DFT results

r2SCAN run on CaYRh2Zn (Imm2) finished: 44 component of the elastic stiffness tensor in Voigt notation = 22.5 GPa, 55 component of the elastic stiffness tensor in Voigt notation = 35.4 GPa, 66 component of the elastic stiffness tensor in Voigt notation = 44.9 GPa
r2SCAN run on Ba2ZnB2S6 (C2/m) (remark: elastically unstable) finished: 11 component of the elastic stiffness tensor in Voigt notation = 70.7 GPa, 12 component of the elastic stiffness tensor in Voigt notation = 21.8 GPa, 13 component of the elastic stiffness tensor in Voigt notation = 11.4 GPa, 22 component of the elastic stiffness tensor in Voigt notation = 161 GPa, 23 component of the elastic stiffness tensor in Voigt notation = 25.4 GPa, 33 component of the elastic stiffness tensor in Voigt notation = 62.2 GPa
r2SCAN run on Ni2Ga3 (P-3m1) finished: 11 component of the elastic stiffness tensor in Voigt notation = 238 GPa, 12 component of the elastic stiffness tensor in Voigt notation = 97.0 GPa, 13 component of the elastic stiffness tensor in Voigt notation = 78.8 GPa, 33 component of the elastic stiffness tensor in Voigt notation = 317 GPa, 44 component of the elastic stiffness tensor in Voigt notation = 70.6 GPa, 14 component of the elastic stiffness tensor in Voigt notation = -4.7 GPa
r2SCAN run on HfZrPdAg (P4mm) finished: 11 component of the elastic stiffness tensor in Voigt notation = 189 GPa, 12 component of the elastic stiffness tensor in Voigt notation = 104 GPa, 13 component of the elastic stiffness tensor in Voigt notation = 107 GPa, 33 component of the elastic stiffness tensor in Voigt notation = 161 GPa, 44 component of the elastic stiffness tensor in Voigt notation = 80.8 GPa, 66 component of the elastic stiffness tensor in Voigt notation = 72.8 GPa
r2SCAN run on Ti2NbSi (Cmcm) finished: 11 component of the elastic stiffness tensor in Voigt notation = 226 GPa, 12 component of the elastic stiffness tensor in Voigt notation = 94.6 GPa, 13 component of the elastic stiffness tensor in Voigt notation = 128 GPa, 22 component of the elastic stiffness tensor in Voigt notation = 295 GPa, 23 component of the elastic stiffness tensor in Voigt notation = 91.0 GPa, 33 component of the elastic stiffness tensor in Voigt notation = 266 GPa
r2SCAN run on Cu4O(AsO4)2 (P-1) finished: 11 component of the elastic stiffness tensor in Voigt notation = 185 GPa, 12 component of the elastic stiffness tensor in Voigt notation = 40.8 GPa, 13 component of the elastic stiffness tensor in Voigt notation = 77.1 GPa, 22 component of the elastic stiffness tensor in Voigt notation = 90.3 GPa, 23 component of the elastic stiffness tensor in Voigt notation = 35.9 GPa, 33 component of the elastic stiffness tensor in Voigt notation = 172 GPa
r2SCAN+rVV10 run on In2SnSe (I-42d) finished: 11 component of the elastic stiffness tensor in Voigt notation = 54.7 GPa, 12 component of the elastic stiffness tensor in Voigt notation = 37.3 GPa, 13 component of the elastic stiffness tensor in Voigt notation = 35.2 GPa, 33 component of the elastic stiffness tensor in Voigt notation = 59.8 GPa, 44 component of the elastic stiffness tensor in Voigt notation = 23.3 GPa, 66 component of the elastic stiffness tensor in Voigt notation = 25.3 GPa
r2SCAN run on Mg8In2Sb (C2/m) finished: 44 component of the elastic stiffness tensor in Voigt notation = 22.4 GPa, 55 component of the elastic stiffness tensor in Voigt notation = 15.9 GPa, 66 component of the elastic stiffness tensor in Voigt notation = 21.0 GPa, 15 component of the elastic stiffness tensor in Voigt notation = 2.3 GPa, 25 component of the elastic stiffness tensor in Voigt notation = -0.4 GPa, 35 component of the elastic stiffness tensor in Voigt notation = -1.1 GPa